Simulation summary

We ran r²SCAN+rVV10 on RbLiNd2Se4 (space group Cmcm) and found that its E_f is -1.98 eV atom⁻¹.
When Ag2VF6 (space group P42/mnm) is calculated with r²SCAN+U shifted to the HSE06 gap, the n(E ⊥ c) at 589 nm is 1.78 and the nc(589 nm) is 1.72.
We ran r²SCAN+U+rVV10 on Na6MnBr6Cl2 (space group Fm-3m) and found that its mean combined spin moment of each Mn atom and the polarization it induces is 5 μ_B.
When Lu₂Au₂Sn (space group P4₂/mnm, No. 136) is calculated with r2SCAN, the ħω_p is 3.19 eV, the rms band velocity at the Fermi level is 5.65 ×10⁵ m/s, the product of electrical resistivity ρ and carrier mean free path λ is 30.3 ×10⁻¹⁶ Ω m², the smallest principal plasma frequency is 2.82 eV, the maximum Drude plasma frequency is 3.83 eV and the ρλ along the most favorable axis is 19.9 ×10⁻¹⁶ Ω m².
We ran r2SCAN on RhPdZnSn (space group I4̄m2, No. 119) and found that its number of electrons in occupied 5s states per Sn atom is 1.4, its mean energy of the filled tin 5s states measured from the Fermi level is -8.85 eV, its number of electrons in occupied 5p states per Sn atom is 2.9 and its mean energy of the filled tin 5p states measured from the Fermi level is -4.49 eV.
We ran r2SCAN on Mo₂Pt (space group C2/m, No. 12) and found that its cell volume per atom is 15.3 A^3/atom.
We ran r²SCAN shifted to the HSE06 gap on GaTaO₄ (space group Pbcn, No. 60) and found that its refractive index along the a axis at 589 nm is 2.21, its index of refraction for b-polarized light (589 nm) is 2.15 and its nc(589 nm) is 2.16.
When Ni₇Rh₃ (space group C2/m, No. 12) is calculated with r2SCAN, the log-log slope of magnetic moment versus volume is 0.92 and the incompressibility K is 223 GPa.